Calculated properties

At the r2SCAN meta-GGA level, a dilute F solute on N's site in Ta2N (P-31m) shows a heat of solution ΔH$_{sol}$ at the solubility limit of 3.72 eV and a volume change of the host lattice of 5.0 Å³ per solute atom. According to r2SCAN meta-GGA, the complex formed by a nitrogen interstitial and iron on the gallium site (N$_{i}$–Fe$_{Ga}$) in wurtzite gallium nitride (P6$_3$mc) has a (+2/+1) thermodynamic transition level above the valence band edge of -0.16 eV, a (+1/0) thermodynamic transition level above the valence band edge of 1.03 eV and a (0/−1) thermodynamic transition level above the valence band edge of 2.33 eV. At the r2SCAN meta-GGA level, the complex formed by a titanium vacancy and niobium on the titanium site (V$_{Ti}$–Nb$_{Ti}$) in anatase (titanium dioxide) (remark: the host may rearrange around Nb_Ti–v_Ti(+1); the host may rearrange around Nb_Ti–v_Ti(0)) shows a metastable (+1/0) thermodynamic transition level above the valence band edge of 1.36 eV. According to RPA+ on HSE06's orbitals, diffusion of interstitial phosphorus in corundum alumina (+5 charge state) (remark: r2SCAN's barrier changed by +0.91 eV from the smaller supercell to the larger, so it may not be converged in the cell's size; r2SCAN's value in the smaller cell, where this and the later corrections are taken, differs from the larger cell's by 0.93 eV; this method missed its lab check) has an E$_{mig}$ for diffusion in three dimensions of 3.83 eV. According to r2SCAN meta-GGA, the (001) tetragonal tantalum surface (P4$_2$/mnm) (a half layer of Ta termination above 11 Ta) has an average surface stress (f$_{xx}$ + f$_{yy}$)/2 (positive in tension) of 3.0 N/m. At the HSE06 hybrid DFT level, the (111) Sr$_3$Pt$_2$O$_6$ surface (C2/c) (Sr termination above Sr and 2 O, from the bulk band edges) shows an E$_{vac}$ − E$_{VBM}$ of 3.72 eV. At the r2SCAN meta-GGA level, a neutral oxygen vacancy (V$_{O}$) in κ-gallium oxide (Pna2$_1$) (under O-rich growth conditions, 4a site at x = 0.02, y = 0.17, z = 0.14) shows a formation energy E$_f$ of 4.24 eV. At the r²SCAN with HSE06 band edges level, antisite boron on the nitrogen sublattice (B$_{N}$) in Mg$_8$B$_5$N$_{10}$I (Imma) (16j, frac. coords. 0.14 0.12 0.1) (remark: further charges may be stable) shows a (+4/+3) thermodynamic transition level above the valence band edge of 0.46 eV, a (+4/+3) thermodynamic transition level below the conduction band edge of 3.48 eV, a (+3/+1) thermodynamic transition level above the valence band edge of 1.28 eV, a (+3/+1) thermodynamic transition level below the conduction band edge of 2.65 eV, a (+1/0) thermodynamic transition level above the valence band edge of 1.90 eV and a (+1/0) thermodynamic transition level below the conduction band edge of 2.03 eV. At the r2SCAN meta-GGA level, bismuth vanadate (Pbcn) shows a theoretical energy band gap of 2.79 eV. According to r²SCAN with HSE06 band edges, a nitrogen vacancy (V$_{N}$) in BeCN$_2$ (I$\bar{4}$2d) (remark: further charges may be stable) has a zero-phonon line for hole capture in charge state 0 of 4.05 eV, a relaxation energy for hole capture in charge state 0 of 1.88 eV, an average phonon energy for hole capture in charge state 0 of 104 meV, a ΔE$_b$ (classical, nonradiative hole capture, q = 0) of 0.63 eV, a luminescence peak if a centre of charge 0 captures a hole radiatively of 2.17 eV and a full width at half maximum of the emission band at 300 K for hole capture at charge 0 of 1.06 eV. At the r²SCAN+rVV10 with HSE06 band edges level, a fluorine interstitial (F$_{i}$) in Sn$_5$(BF$_4$)F$_9$ (P2$_1$/c) (Δμ at the growth limit of lowest defect ΔH$_f$) shows a defect formation energy at the valence band maximum (q = +1) of -0.85 eV, a defect formation energy at the valence band maximum (q = 0) of 1.47 eV and a defect formation energy at the valence band maximum (q = -1) of 2.83 eV. According to r2SCAN meta-GGA, a randomly mixed alloy of Ga$_x$Fe$_{1-x}$As (x = 0.875) (F$\bar{4}$3m) (remark: HSE06's gap comes out narrower than the semilocal one, so one of them is wrong) has a cell volume per atom of 22.7 Å^3/atom. According to r2SCAN meta-GGA, the (10-12) surface of Mg2NbRh3 (P-3m1) (ending in Mg2NbRh3 over Mg2NbRh3) has a perpendicular relaxation of the outermost magnesium atoms away from the slab's central plane of 0.26 Å and a perpendicular relaxation of the outermost niobium atoms away from the slab's central plane of -0.17 Å. At the r2SCAN meta-GGA level, the (0001) surface of BaCa(CO3)2 (P321) (ending in half a plane of Ca over CO3, from the bulk band edges) shows an E$_{vac}$ − E$_{VBM}$ of 5.16 eV. At the r²SCAN with HSE06 band edges level, chlorine on the oxygen site (Cl$_{O}$) in hexagonal perovskite barium nickelate (remark: further charges may be stable) shows a zero-phonon line for hole capture in charge state 0 of 1.97 eV, a relaxation energy for hole capture in charge state 0 of 0.58 eV, an average phonon energy for hole capture in charge state 0 of 57 meV, a lower-bound Huang-Rhys factor for capture of a hole by the defect with charge 0 of 10.2, a ΔE$_b$ (classical, nonradiative hole capture, q = 0) of 0.83 eV and a luminescence peak if a centre of charge 0 captures a hole radiatively of 1.39 eV. At the r²SCAN+rVV10 with HSE06 band edges level, the hydrogen interstitial (H$_{i}$) in BiSb$_3$Te$_6$ (R$\bar{3}$m) shows a (+1/−1) thermodynamic transition level above the valence band edge of 0.41 eV and a (+1/−1) thermodynamic transition level below the conduction band edge of 0.12 eV. According to r2SCAN meta-GGA, the (001) surface of PrNi2Ge2 (I4/mmm) (ending in half a plane of Pr over Ge) has a work function Φ of 2.45 eV. At the r²SCAN+rVV10 level, TiSn$_2$Se$_6$ (C2/m) shows an exfoliation energy of 17.1 meV/Å², an E$_{exfoliation}$ of 70 meV atom⁻¹ and an interlayer binding energy for an energetically more favourable stacking of 17.7 meV/Å². At the HSE06 hybrid DFT level, the (01$\bar{1}$1) Ba$_3$SrTa$_2$O$_9$ surface (P$\bar{3}$m1) (a half layer of BaO termination above Ba, from the bulk band edges) shows an E$_{vac}$ − E$_{VBM}$ of 4.60 eV. According to r2SCAN meta-GGA, diffusion of interstitial silver in zincblende boron arsenide (F$\bar{4}$3m) (+1 charge state) has a barrier to long-range migration in three dimensions of 1.15 eV. At the HSE06 hybrid DFT level, the (0001) RbScCr$_2$O$_8$ surface (P$\bar{3}$m1) (a half layer of Rb termination above O, from the bulk band edges) shows an E$_{vac}$ − E$_{VBM}$ of 7.03 eV. According to r²SCAN with HSE06 band edges, a hydrogen vacancy (V$_{H}$) in NaYRuH$_6$ (F$\bar{4}$3m) has a (+1/0) thermodynamic transition level above the valence band edge of 1.86 eV, a (+1/0) thermodynamic transition level below the conduction band edge of 2.08 eV, a (0/−1) thermodynamic transition level above the valence band edge of 3.24 eV and a (0/−1) thermodynamic transition level below the conduction band edge of 0.71 eV. At the r²SCAN with HSE06 band edges level, a platinum vacancy (V$_{Pt}$) in lithium hexahydridoplatinate(IV) (Fm$\bar{3}$m) (assuming phase equilibrium with the bulk decomposition products) shows a formation energy ΔE$_f$ with the Fermi level at the center of the bandgap of -0.46 eV. According to r²SCAN with HSE06 band edges, La vacancy in La3CoWO6S3 (P63/m) (remark: further charges may be stable) has an unpaired electron count at charge +1 of 0.00, an unpaired electron count at charge -2 of 1 and an unpaired electron count at charge -3 of 0.00.